DFT results

At the PBE0-D3(BJ) level, the gas-phase reaction SnH3F → SnH2F + H shows a BDE_298 of 302.2 kJ mol⁻¹ and an entropy of reaction, ΔS_rxn (T = 298 K, P = 1 bar) of 125 J/(mol K).
At the ωB97M(2) with measured sublimation enthalpies level, the reaction 1/2 Al(CH3)3(g) + 1/2 [RhCl3]2(g) → Rh(s) + 1/2 AlCl3(g) + 3/2 CH3Cl(g) (remark: the same calculation in ωB97M-V missed its lab check) shows an enthalpy change of the reaction at 298 K of -3.35 eV.
According to HSE06 + transition-state theory with a kT/h prefactor, a vacant oxygen site near the boundary between the Al2O3 overlayer and arsenic-terminated In0.5Ga0.5As(001) (1.0 Å into the amorphous Al2O3 from interface 1, the upper As-terminated (001) face of In0.5Ga0.5As against Al2O3, total charge +1, reaction: H in the O vacancy → the vacancy + H on a nearby anion) (remark: one path at one site in one model; more than one step, with one saddle converged; not checked against measurements) has a log10 of the forward rate constant (s⁻¹) from the ZPE-corrected barrier at 125 °C of -11.6, a log10 of the forward rate constant (s⁻¹) from the ZPE-corrected barrier at 400 °C of -1.4, a log10(k_reverse [s⁻¹]) at 125 °C, incl. ZPE of 8.2 and a log10(k_reverse [s⁻¹]) at 400 °C, incl. ZPE of 10.3.
According to transition-state theory with Eckart tunneling on ωB97M-V//ωB97X-D3(BJ), the gas-phase silylation RhCl(CO)2 + Si2H6 → Rh(SiH3)(CO)2 + SiH3Cl (remark: not checked against measurements; in ωB97M-V at 300 °C it's limited by collisions, so only an upper bound; overstated, as the saddle lies below the reactants) has a log10 of the high-pressure-limit rate constant (cm³ molecule⁻¹ s⁻¹) at 100 °C of -9.5, a log10 of the high-pressure-limit rate constant (cm³ molecule⁻¹ s⁻¹) at 200 °C of -9.4, a log10 of the high-pressure-limit rate constant (cm³ molecule⁻¹ s⁻¹) at 300 °C of -9.4 and a log10 of the high-pressure-limit rate constant (cm³ molecule⁻¹ s⁻¹) at 400 °C of -9.4.
At the r²SCAN level, a niobium atom occupying a zirconium lattice site in zirconia in P42/nmc, tetragonal shows a distance between Nb and its nearest neighbor O in the -1 charge state of 2.13 Å and a displacement of Nb from the lattice site in charge state -1 of 0.00 Å.
According to HSE06, a phosphorus atom occupying a sulfur lattice site in hexagonal cadmium sulfide has a distance between P and its nearest neighbor S in the +3 charge state of 2.17 Å, a displacement of P from the lattice site in charge state +3 of 2.22 Å, a distance between P and its nearest neighbor S in the +1 charge state of 2.20 Å, a displacement of P from the lattice site in charge state +1 of 0.92 Å, a distance between P and its nearest neighbor Cd in the 0 charge state of 2.50 Å and a displacement of P from the lattice site in charge state 0 of 0.07 Å.
At the transition-state theory on optB88-vdW//r2SCAN+rVV10 level, tricarbonyl(cycloheptatriene)molybdenum adsorbed on a full inhibitor layer of bis(dimethylamino)dimethylsilane (bound by SiMe2(NMe2)2 + H* → SiC4H12N* + C2H7N; 2.1 per nm²) on amorphous SiO2 with 4.1 OH per nm² (1.45 nm² cell, gas at 10 Pa) (remark: not checked against measurements; one patch of a glass that a learned potential made; the slab has a lower form; with estimated vibrations) shows a log₁₀ of the equilibrium fractional surface coverage of the undissociated molecule at 250 °C, reactions excluded of -4.4.
At the r2SCAN+rVV10 level, the reaction Si-O + H2O → Si-OH + H-O of one molecule with one Si-O bond in porous carbon-doped oxide (SiCOH) with a methyl-to-silicon ratio of 2:3 (Si27C18O45H54 supercell) (site selected as typical, Si–O distance 1.63 Å, first shell of 3 O and 1 C for the attacked Si and 2 Si for the leaving O, Si–O–Si = 134°) (remark: this method missed its lab check on reaction energies; the glass is a bond-switching model) shows a ΔE_r with respect to the isolated gas molecule and the empty glass host (exothermic if < 0) of -0.15 eV.
At the scalar-relativistic r2SCAN level, the Ca + Fe system (two neutral atoms in free space) (lowest-energy electronic solution found, classical scattering integral over the repulsive part of the pair potential, Fe impact on Ca at rest, energy as E_lab) (remark: not checked against measurements) shows a nuclear stopping cross-section S_n(E) at E = 239 eV of 341 eV Å², a nuclear stopping cross-section S_n(E) at E = 718 eV of 626 eV Å², a nuclear stopping cross-section S_n(E) at E = 2393 eV of 1140 eV Å² and a nuclear stopping cross-section S_n(E) at E = 7180 eV of 1650 eV Å².
At the LAK ΔSCF on r2SCAN geometries level, the nearest metal to an H on metal at an O vacancy holding one H (charge +1) in amorphous InGaZnO4 (cooled at 3 K/ps) (remark: not checked against measurements; a learned potential made the glass; without the cell's charged background, about 0.2 eV higher per unit of positive charge; most sites include a lasting rearrangement of the glass) shows an average Ga 2p binding energy shift for 9 sites occupied by Ga, with respect to the Ga average in the defect-free film of 0.19 eV, a Ga 2p CLS (min. of 9 Ga sites, site BE minus average Ga BE in the defect-free film) of -0.09 eV and a Ga 2p binding energy minus its mean over Ga atoms in the defect-free film, highest of 9 sites where the atom in question is Ga of 0.48 eV.
According to TASK, the oxygen vacancy with added hydrogen and fluorine near the interface between amorphous SiO2 and amorphous InGaZnO4 (model 2) (distance from interface 1 into the amorphous SiO2: 1.7 Å) (remark: one site in one model; shallow levels aren't counted; the defect moves or rebonds away from this site) has an equilibrium charge state for E_F = E_VBM of a-InGaZnO4 of 2 e and a q(E_F = E_CBM), a-InGaZnO4 of 0.00 e.
At the rev-vdW-DF2//r2SCAN+rVV10 level, Hf(OEt)4 adsorbed on amorphous Al2O3 with 7.2 OH per nm² (0.45 intact molecules per nm²) (remark: not checked against measurements; one small patch, and a learned potential made the glass; counts from the monomer, though the vapour can be largely dimers; the surface is metastable, as it has a lower form; a bond of the surface opens) shows an adsorption energy, negative when adsorption is favourable of -2.36 eV.
At the harmonic transition-state theory on r2SCAN+rVV10//rev-vdW-DF2 level, the reaction Ru(tmm)(CO)3* → Ru(CH2C(CH)CH2)(CO)3* + H* on Ru(0001) precovered with 3.8 NH per nm² (1.59 nm² cell, tmm: trimethylenemethane) (remark: the same calculation in rev-vdW-DF2 missed its lab check on clean surfaces' barriers; may be too fast, as any rise to the separated fragments isn't counted) shows a log10 of the reactive sticking coefficient at 300 °C, neglecting site blocking by the layer of 0.0.
At the HSE06 on r2SCAN geometries level, Ta-doped SnO2 (P42/mnm, 4.17% of Sn sites substituted, 1.1×10²¹ cm⁻³) (periodic charge-neutral doping, pristine r2SCAN lattice constants, SOC not included) (remark: not checked against measurements) shows an E_F − E_C (rigid-band approximation, undoped host at the same electron concentration) of 1.317 eV and a N(E_F) of the undoped host with rigid bands filled to the same electron concentration of 1.7e+21 per eV per cm³.
At the ωB97M-V//ωB97X-D3(BJ) level, the SeOBr + O⁻ channel of DEA to gaseous SeO2Br (remark: not checked against measurements) shows a thermodynamic threshold energy at 0 K of 0.88 eV.
According to HSE06, a copper atom occupying a gallium lattice site in β-gallium oxide (charge -1, spin 1/2, on the Ga site with 6 O at a mean 2.00 Å, about C1 symmetry, nucleus: Ga with 4 O at 1.82 to 1.88 Å, 3.32 Å from the atom with the most spin, mean of 2 alike) has a ⁶⁹Ga nuclear quadrupole coupling eQV_zz/h of 16.8 MHz, a η_EFG of 0.11, a Voronoi spin population of the atom of 0.003 electrons, a site-projected net spin of s character (PAW sphere) of 0.001 electrons, a p-orbital spin population in the atom's PAW sphere of 0.001 electrons and an integrated d spin density inside the atomic PAW sphere of 0.001 electrons.